| Formula | Symmetry | System | Method | Remark | Result |
|---|---|---|---|---|---|
| tetragonal Fe2Mn5Ni7 | P4/mmm, tetragonal | +3.6% biaxial strain in the (001) plane, other dimensions held | MEAM (force field) | - | strain-induced change in total energy 26.84 meV atom⁻¹; mean in-plane stress σ∥ (positive = tensile) 9.363 GPa |
| cubic Cu3N | - | +5.4% shear strain between [001] and [110] | GAM | - | strain-induced change in total energy 1.836 meV atom⁻¹; shear stress component 0.718 GPa |
| orthorhombic MoO8Ta2 | Cmm2, orthorhombic | +4.5% shear strain between [010] and [001] | PET-OMat-S (machine-learned potential) | doubtful: the cells may differ in a second way, such as a distortion that only some of them made, so their differences needn't come from the stated change | strain-induced change in total energy 4.380 meV atom⁻¹ |
| L12 Rh3V | - | -1.6% biaxial strain in the (001) plane | PET-MAD-S 1.6 (machine-learned potential) | - | strain-induced change in total energy 9.313 meV atom⁻¹; mean in-plane stress σ∥ (positive = tensile) -7.133 GPa |